Hf5Fe4Pd (P4/mmm, no. 123) by DFT-HSE06 (remark: doubtful) → electronic density of states near the Fermi level (within about 0.2 eV) 0.197 states/eV per atom
NbV2C (Cmcm) by DFT-r2SCAN → formation energy per atom -0.45 eV/atom
MoPd12 (Im-3, no. 204) by r²SCAN+SOC → electronic density of states near the Fermi level (within about 0.4 eV) 1.104 states/eV per atom
Mg2AgF5 (Cmcm), neutral O interstitial, 48-atom cell, from the pure elements by DFT-r2SCAN → E_form 2.38 eV
AgCuHgSiSe4 (I-4, no. 82), Hg-site In (In_Hg), 1 in 4 by r²SCAN+D3(BJ)-ATM → theoretical ε(lowest unoccupied) − ε(highest occupied) 0.000 eV
Fe7Co2 (P-3m1), (10-10) surface, 10.3 Å film by DFT-r2SCAN → theoretical electronic band gap 0.00 eV
AgCu2Al5 (Cm), Ge substituting for Al (next to 3 Ag, 5 Al and 5 Cu), 1 in 15 by rVV10 → electronic density of states near the Fermi level (within about 0.4 eV) 0.298 states/eV per atom
Ti3TaMo8 (Immm, no. 71), Mo-site W (W_Mo) (next to 4 Mo, 1 Ta and 3 Ti), 1 in 24 by DFT-HSE06 → substitutional energy 0.16 eV
Y3Zn (P4/mmm, no. 123), neutral Y vacancy defect (v_Y) (4-fold site), 32-atom cell by DFT-HSE06 → electronic density of states near the Fermi level (within about 0.4 eV) 1.027 states/eV per atom
Ag8CuIn5 (P3m1, no. 156) by DFT-PBEsol → lattice parameter a 3.040 Å, lattice parameter c 33.15 Å
CuBiS2 (Fdd2) by DFT-HSE06 → theoretical Eg (direct) 1.334 eV [measured: CuBiS2 (Pnma): band gap 1.65 eV (approximate value)]
VCr5 (100) (Cmmm, no. 65), 12.0 Å film by DFT-r2SCAN → surface energy γ 3.49 J/m^2